Simulation summary

r²SCAN+rVV10 run on Sr3Te2S in #164 finished: mean vibrational wavenumber of the Sr sublattice = 111 cm⁻¹, mean vibrational wavenumber of the Te sublattice = 94 cm⁻¹, mean vibrational wavenumber of the S sublattice = 176 cm⁻¹
DFT (r2SCAN) run on GaCuSiSe4 in #82 finished: Fröhlich polaron binding energy Ep (hole) = 18 meV, large-polaron binding energy for electrons = 10 meV